First-principles data

r²SCAN+rVV10 gives orthorhombic MnPt₅ (Cmmm, #65) (-2% isotropic strain within the (010) plane) a net magnetic moment μ of 0.89 μ_B/atom. BEEF-vdW predicts that tetragonal Ba₃Sc₂Cu₂O₅Te₂ (I4/mmm, #139) has an electron effective mass m* of 0.36 m₀. r²SCAN gives TiNb3CN3 (Pm-3m) a calculated band gap of 0.00 eV. PBEsol gives tetragonal TaRh₂Al (P4/mmm, #123) a V/N of 14.3 Å^3/atom. WC gives cubic CaMnCr₄Se₈ (F4̄3m, #216) ([111] axis strained uniaxially by +1%) a maximum local spin moment of 4.182 μ_B. PBEsol gives Ga3AlBAs5 (R3m) (remark: without LO-TO splitting) a highest optical phonon frequency at Γ of 606 cm⁻¹. r²SCAN predicts that WC-type ruthenium monoboride has a ΔH_f of -0.36 eV atom⁻¹. optPBE-vdW gives Y2C electride (R-3m) a calculated band gap of 0.00 eV. Experimentally, it has a band gap of 0 eV (metallic, no gap). r²SCAN predicts that tetragonal Fr₂AuScBr₂Cl₄ (I4/mmm, #139) has a ΔH_f of -1.88 eV atom⁻¹. r²SCAN gives monoclinic CsScSe₂ (C2/c, #15) a hole eff. mass (directional harmonic avg.) of 1.463 m₀. HSE06 gives SrAl2S4 (I422) (+0.8% biaxial strain in the (110) plane) (remark: without LO-TO splitting) a highest optical phonon frequency at Γ of 514 cm⁻¹. PBEsol gives rhombohedral Y₂Sc₃In₂N₇ (R3m, #160) (-3% isotropic strain within the (0001) plane) a V/N of 11.9 Å^3/atom.